Simulation summary

Task: estimate the r2SCAN+rVV10 result for CaZnBi$_2$ (P4/nmm, no. 129).
Answer: magnitude of e²qQ/h at the Zn site 4.41 MHz and highest NQR transition frequency for Zn 1.32 MHz

Task: estimate the r2SCAN+rVV10 result for Ba8AuN2 (No. 12).
Answer: elastic stiffness constant C$_{44}$ 4.8 GPa, elastic stiffness constant C$_{55}$ 5.1 GPa, elastic stiffness constant C$_{66}$ 5.1 GPa, elastic stiffness constant C$_{15}$ 0.5 GPa, elastic stiffness constant C$_{25}$ 1.1 GPa and elastic stiffness constant C$_{35}$ 2.0 GPa